DFT results

formula  space group  theory  result
Ba4Au3Br  Cmmm  r²SCAN  minimum barium–gold bond distance d_min 3.26 angstrom; minimum barium–bromine bond distance d_min 3.45 angstrom
Ba3Si4  Immm  r²SCAN  ωp 2.77 eV; Fermi velocity vF (rms) 3.86 ×10⁵ m/s; ρ0λ product 28.3 ×10⁻¹⁶ Ω m²; smallest intraband plasma frequency 1.69 eV; highest plasma frequency ωp in any direction 3.95 eV; resistivity–mean free path product along the best axis 15.4 ×10⁻¹⁶ Ω m²